Re substituted at the Pd position in non-crystalline Pd80Si20, averaged over the different sites
functional: r2SCAN
remark: this method missed its lab check; a learned potential made the glass; some hops differ from the host atom's; only 1 site gave a value; sites were chosen for an easy hop of the host's atom
vacancy-hop activation energy relative to Pd self-diffusion (migration barrier difference minus binding energy): 0.29 eV